Calculated properties

Zn8Fe4SbO4(PO4)7 (P1) by r2SCANh -> calculated band gap 1.90 eV
LiNbN₂ (R-3m) by HSE06 -> calculated band gap 1.80 eV
CuGeAsSe (Pmn2₁) by HSE06 -> calculated band gap 0.34 eV
HfTeO₅ (Cc) by DD-r2SCANH with spin-orbit coupling -> calculated band gap 3.94 eV
In₁₅GaTe₈Se₁₆ (Cm) by HSEsol -> calculated band gap 2.19 eV
Pd2Ag (I4/mmm) by r2SCAN -> calculated band gap 0.00 eV
Ge₈Si₁₅CS₄₈ (P1) by DD-r2SCANH with spin-orbit coupling -> calculated band gap 3.26 eV
K₂Dy₄Cu₄S₉ (C2/m) by HSE06 (remark: 4f levels left out) -> calculated band gap 1.73 eV